At the r2SCAN level, NaNiO2 (P21/c) (sheared by +1.5% between the [100] and [010] axes) shows an average nearest-neighbor distance of 1.992 angstrom, a shortest Ni–neighbor distance in the first coordination shell of 1.900 angstrom and a first-shell Ni bond distance (max.) of 2.122 angstrom. According to r2SCAN, Cu2Al (Fm-3m) (in the Au2Al lattice) has an average nearest-neighbor distance of 2.616 angstrom and a ⟨d⟩ from the Cu site to its 4 NNs of 2.616 angstrom. At the r2SCAN level, AgAuAl2Se4 (I-4) (in the AgAuGa2Se4 lattice) shows an average nearest-neighbor distance of 2.469 angstrom and a ⟨d⟩ from the Al site to its 4 NNs of 2.409 angstrom. According to r2SCAN, SrSnF6 (P312) (+1.8% shear strain between [11-20] and [1-100]) has an average nearest-neighbor distance of 2.029 angstrom, a shortest Sn–neighbor distance in the first coordination shell of 1.972 angstrom and a first-shell Sn bond distance (max.) of 1.974 angstrom. According to r2SCAN, Ga5AlAs2Sb4 (P3m1) (on the lattice of Ga5AlP2Sb4) has an average nearest-neighbor distance of 2.534 angstrom and a ⟨d⟩ from the As site to its 4 NNs of 2.502 angstrom. According to r2SCAN, zinc-blende CdSe (F-43m) (+2% biaxial strain in the (110) plane, other dimensions held) has an average nearest-neighbor distance of 2.690 angstrom, a shortest Se–neighbor distance in the first coordination shell of 2.690 angstrom and a first-shell Se bond distance (max.) of 2.698 angstrom. At the r2SCAN level, TaPt3 (Pm-3m) (in the TaRu3 lattice) shows an average nearest-neighbor distance of 2.738 angstrom and a ⟨d⟩ from the Pt site to its 12 NNs of 2.738 angstrom. According to PBEsol, Sr6AlFeO2 (Fm-3m) (under uniaxial strain of -1.5% in the [111] direction, other dimensions fixed) has an average nearest-neighbor distance of 2.732 angstrom, a shortest Sr–neighbor distance in the first coordination shell of 2.525 angstrom and a first-shell Sr bond distance (max.) of 2.528 angstrom. According to r2SCAN, HfWZr2C4 (Pmmm) (in the HfWTi2C4 lattice) has an average nearest-neighbor distance of 2.188 angstrom and a ⟨d⟩ from the Zr site to its 6 NNs of 2.206 angstrom. At the r2SCAN level, scheelite-type CaWO4 (sheared by +2.25% between the [001] and [110] axes) shows an average nearest-neighbor distance of 1.893 angstrom, a shortest Ca–neighbor distance in the first coordination shell of 2.413 angstrom and a first-shell Ca bond distance (max.) of 2.492 angstrom. At the r2SCAN level, LaCu2B2C (I4/mmm) (in the LaIr2B2C lattice) shows an average nearest-neighbor distance of 1.941 angstrom and a ⟨d⟩ from the Cu site to its 4 NNs of 2.258 angstrom. According to r2SCAN, TiNbMoPt (F-43m) (on the lattice of TiNbMoCo) has an average nearest-neighbor distance of 2.690 angstrom and a ⟨d⟩ from the Pt site to its 8 NNs of 2.690 angstrom. According to r2SCAN, NbPdPt (Imm2) (on the lattice of NbCoPd) has an average nearest-neighbor distance of 2.643 angstrom and a ⟨d⟩ from the Pt site to its 9 NNs of 2.681 angstrom. At the r2SCAN level, ordered Sn0.5Ge0.25Si0.25 (Fmm2) (-1.5% (100) biaxial strain, out-of-plane dimension fixed) shows an average nearest-neighbor distance of 2.524 angstrom, a shortest Si–neighbor distance in the first coordination shell of 2.453 angstrom and a first-shell Si bond distance (max.) of 2.596 angstrom. According to r2SCAN, MnCu2SnTe3Se (Cm) (in the MgCu2SnTe3Se lattice) has an average nearest-neighbor distance of 2.541 angstrom and a ⟨d⟩ from the Mn site to its 4 NNs of 2.708 angstrom. At the r2SCAN level, RhTeS2 (C2/m) (+2.4% biaxial strain in the (001) plane, other dimensions held) shows an average nearest-neighbor distance of 2.474 angstrom, a shortest Rh–neighbor distance in the first coordination shell of 2.404 angstrom and a first-shell Rh bond distance (max.) of 2.407 angstrom. According to r2SCAN, beta-MoNi4 (+3% (001) biaxial strain, out-of-plane dimension fixed) has an average nearest-neighbor distance of 2.551 angstrom, a shortest Mo–neighbor distance in the first coordination shell of 2.551 angstrom and a first-shell Mo bond distance (max.) of 2.613 angstrom. According to r2SCAN, orthorhombic WP2 (sheared by +6.75% between the [010] and [100] axes) has an average nearest-neighbor distance of 2.250 angstrom, a shortest W–neighbor distance in the first coordination shell of 2.437 angstrom and a first-shell W bond distance (max.) of 2.538 angstrom. At the HSE06 level, Pb3Sc4O9 (R-3) (in the Ba3Sc4O9 lattice) shows an average nearest-neighbor distance of 2.184 angstrom and a mean first-shell distance at the Pb site of 2.823 angstrom. According to r2SCAN, KCl2F (P4/mmm) (on the lattice of RbCl2F) has an average nearest-neighbor distance of 2.338 angstrom and a ⟨d⟩ from the K site to its 4 NNs of 2.793 angstrom. At the r2SCAN level, Lu2Ge2O7 (Fd-3m) (in the Lu2Si2O7 lattice) shows an average nearest-neighbor distance of 1.901 angstrom and a ⟨d⟩ from the Ge site to its 6 NNs of 1.842 angstrom. At the r2SCAN level, Al3P2Sb (I-4m2) (+2% biaxial strain in the (001) plane, other dimensions held) shows an average nearest-neighbor distance of 2.473 angstrom, a shortest Sb–neighbor distance in the first coordination shell of 2.637 angstrom and a first-shell Sb bond distance (max.) of 2.637 angstrom. According to r2SCAN, Ba3As2O8 (R-3m) (in the Ba3Ta2O8 lattice) has an average nearest-neighbor distance of 1.922 angstrom and a ⟨d⟩ from the As site to its 4 NNs of 1.707 angstrom. According to r2SCAN, BaSiP2O8 (C2/m) (under uniaxial strain of -3% in the [010] direction, other dimensions fixed) has an average nearest-neighbor distance of 1.642 angstrom, a shortest Ba–neighbor distance in the first coordination shell of 2.747 angstrom and a first-shell Ba bond distance (max.) of 2.918 angstrom.